Calculations on a Si atom (in Cl5Si2; bonded to 2 Cl and Si, and to O of the surface) of reacted Si2Cl6 (split into Cl5Si2 (on O and Zn) and Cl (on Ga)) on bare amorphous InGaZnO4 substrate (adsorbed at a surface density of 0.86 × 10¹⁴ per cm²) with PBEsol ΔSCF on r2SCAN+rVV10 geometries (remark: its lab check passed, but had no case like this; one small patch, and a learned potential made the glass; other products may be lower) yield a BE(Si 2p3/2) relative to E_vac of the surface prior to adsorption (single-line experimental calibration) of 108.05 eV.
Calculations on the reaction [C2H3O2]* + Hf(NMe2)4 → NMe2* + [C2H3O2]Hf(NMe2)3 (Hf(NMe2)4 = tetrakis(dimethylamido)hafnium) at a full inhibitor layer of acetic acid (bound by AcOH + OH* → C2H3O2* + H2O; 0.7 per nm²) on methylated amorphous SiO2 (a model of SiOCH), with 2.8 Si-CH3 and 1.4 OH per nm² (1.45 nm² cell) with r2SCAN+rVV10 (remark: not checked against measurements; one patch of a glass that a learned potential made; the by-product is still bonded; the slab may have a lower form) yield a reaction energy ΔEr from isolated reactants to the intermediate before by-product release of -0.71 eV.
Calculations on dissociative electron capture by gaseous AsH2Br to give AsHBr + H⁻ with CCSD(T)//ωB97X-D3(BJ) (remark: not checked against measurements) yield a thermochemical reaction threshold ΔE(0 K) of 2.21 eV.
Calculations on a Ga atom (bonded to 4 O; 2.42 Å from the defect) at interstitial H (charge +1; as a hydroxyl; nearest metals Ga at 2.4 Å, In at 2.7 Å, In at 2.7 Å, Ga at 3.0 Å and Zn at 3.3 Å) in amorphous In-Ga-Zn-O (In:Ga:Zn = 1:3:2) with r²SCAN (remark: not checked against measurements; a learned potential made the glass; without the cell's charged background, about 0.2 eV higher per unit of positive charge; with the core hole its sign may differ) yield an initial-state ΔBE(Ga 1s) vs. the Ga mean in the defect-free film of 0.12 eV and a Ga 1s BE shift (initial state only, same atom, defective minus pristine) of 0.39 eV.
With LC-ωPBE-D3(BJ)/SMD//B3LYP-D4, we obtain for the aqueous reaction H2O + Sc(OH)2(OSc(OH)2(H2O))(H2O) → Sc(OH)3(H2O) + Sc(OH)3(H2O) (1 molar in pure water, molecules treated as undissociated, explicit solvent omitted) (remark: checked against only a few measurements) a ΔG_rxn at 25 °C of 39.7 kJ mol⁻¹.
Calculations on interstitial Pd (Pd_i) diffusion in ferroelectric orthorhombic HfO2 (path: the lowest for long-range travel along one line, charge +2) with r²SCAN (remark: a rival form or path lies close; not checked against measurements) yield a migration volume ΔVm = ∂Em/∂P of 5.6 Å3, a rate of change of the diffusion barrier with equibiaxial tensile strain in the (001) plane of -64 meV/% and a strain derivative of the migration barrier for uniaxial stress along [100] (tensile strain positive) of -33 meV/%.
With binary-encounter-Bethe (BEB) theory on Hartree-Fock orbitals with an ωB97M-V threshold, we obtain for gaseous ZnCl(dmae) (name: chloro(2-dimethylaminoethoxo)zinc) (remark: not checked against measurements) a peak electron-impact TICS of 18.8 Å² and an electron energy at the ionization cross section maximum of 83 eV.
With r2SCAN+rVV10, we obtain for polar orthorhombic (Pca21) HfO2 with Sr on 3.12% of the cation sites and compensating vacancies on 1.56% of the O sites (clamped to the polar phase's (001) plane at -1% biaxial strain, in its own lowest orientation, one quasi-random Hf31SrO63 cell) a Q_Bader(Sr), mean of 1.58 e, a Q_Bader(Hf), mean of 2.72 e and a Q_Bader(O), mean of -1.36 e.